First-principles data

* clean Rh(111), surface Rh atom (bonded to 9 Rh, and to N of the adsorbate; 0.1 Å above the adsorbate-free surface's top heavy atom; one of 3 alike) beside the adsorbed product of the step NMe2* → NMe* + CH3* (earlier: NMe2 is adsorbed alone), surface concentration Γ = 1.01 nm⁻²: PBEsol ΔSCF on r²SCAN+rVV10 geometries (remark: its lab check passed, but had no case like this; the product may have lower forms) binding energy of the Rh 3d5/2 photoemission line (zero at the Fermi level, calibrated using one measured line) 307.17 eV, binding energy offset of the rhodium 3d5/2 photoemission peak from the substrate's own peak -0.05 eV